With HLE17, we obtain for CsNdS2 (space group R-3m) a net magnetic moment of 0.8 μB per atom.

Calculations on Co2AlSi (space group P21) with r²SCAN+rVV10 yield a net magnetic moment of 0.3 μB per atom.